Simulation summary

Crystal	Space group	System	observed	Functional	Remark	Result
NaGdPd6O8	Pm-3, No. 200	-	-	r²SCAN	the magnetic order is undecided	largest atomic magnetic moment 6.89 Bohr magnetons; saturation magnetization 0.43 T; magnitude of the spin polarization at the Fermi level 1 %; energy of the lowest non-ferromagnetic order relative to the ferromagnetic state -1 meV per magnetic atom
Mg2HgF6	P-31m, No. 162	-	-	r2SCAN+rVV10	-	particle elongation (Gibbs–Wulff construction) 1; degree of flatness of the equilibrium particle shape 1.144; relative area of the most exposed facet family in the Wulff construction 84 %; area-averaged γ of the equilibrium crystal shape (ECS) 0.70 J/m²; formation energy of a 5 nm nanoparticle -3.041 eV per atom; sphericity of the equilibrium crystal shape 0.92
Ca7PbMo8O32	I-4	-	-	r²SCAN	-	modulus of rigidity 38 GPa; Young's modulus (Y) 100 GPa
Ni5Pt	Cmmm, No. 65	(131) surface	-	r²SCAN	-	workfunction 4.91 eV
PrY17Ir6O36	P1	-	-	r2SCANh	-	atomic volume 13.6 Å3/atom
AcH3	Fm-3m	-	-	G₀W₀@r2SCAN	-	bandgap calculated with G0W0 1.82 eV
BaAg3Al2	Cmcm, No. 63	-	-	r²SCAN	-	modulus of rigidity 27 GPa; Young's modulus (Y) 71 GPa
KTlSrNb6Cl18	R3	-	-	HSE	-	formation energy from the elements -1.62 eV per atom
CaCuPb3	Cmmm	-	-	r²SCAN	-	atomic volume 28.2 Å3/atom
Ti11B24As	R-3m, No. 166	-	-	r²SCAN	-	modulus of rigidity 254 GPa; Young's modulus (Y) 570 GPa
MgCd3Te4	Amm2, No. 38	As incorporated on the Te sublattice	-	the study of a defect (r2SCAN+rVV10, against HSE06's band edges, with one trapped carrier's self-interaction removed)	-	formation energy of the defect with the Fermi level at mid-gap, under growth conditions that favour it 0.52 eV
LaCuTeSe	P21/c, No. 14	-	-	r2SCAN+rVV10	-	formation energy from the elements -1.42 eV per atom
Cs24Cr7MoO28	P1	-	-	HSE	-	theoretical energy band gap 1.71 eV
NiOsSb6	C2/m, No. 12	-	-	r2SCAN+rVV10	-	atomic volume 24.4 Å3/atom
Cu2GaAlSe4	I-4, No. 82	-	CuAl0.5Ga0.5Se2 (alloy): band gap = 2.21 eV (single crystal, 10 K, from A exciton series, wavelength-modulated reflectivity)	HSE06+D3	-	theoretical energy band gap 1.98 eV
CaNbO3	Pnma	-	-	HSE	-	largest atomic magnetic moment 0.42 Bohr magnetons; saturation magnetization 0.00 T
SrCu4F12	Immm	-	-	r2SCAN+U	-	formation energy from the elements -2.13 eV per atom
Ca16HfGe15O48	P-1, No. 2	(01-1) surface	-	r²SCAN	-	specific surface energy 1.37 J/m²
Y2Bi	I4/mmm, No. 139	(001) surface	-	r²SCAN	on (001), next to Y	r²SCAN barrier height ΔE‡ for dissociating adsorbed CH4 1.27 eV; energy barrier for dissociating gaseous CH4 on the surface (r²SCAN) 1.106 eV; r²SCAN co-adsorption energy of adjacent CH4 fragments -0.18 eV; CH4 dissociation TS energy (r2SCAN) 1.11 eV
La3NS3	Pnma	-	-	r2SCAN+D4	-	modulus of rigidity 31 GPa; Young's modulus (Y) 78 GPa
CdAlSbTe	R3m, No. 160	-	-	r²SCAN	-	crystal density 5.04 g/cm^3; formation energy ΔE_cp relative to the most competing phases 18 meV per atom; crystal binding energy relative to isolated atoms 2.77 eV per atom
Mg2C	Fm-3m, No. 225	H interstitial	-	the study of a defect (r2SCAN, against HSE06's band edges)	-	formation energy of the defect with the Fermi level at mid-gap, under growth conditions that favour it 0.69 eV
Y8CrNi8Bi7	F-43m	(210) surface	-	r²SCAN	-	specific surface energy 1.23 J/m²
La5Pb4	Pnma, No. 62	(100) surface	-	r2SCAN+rVV10	-	specific surface energy 0.99 J/m²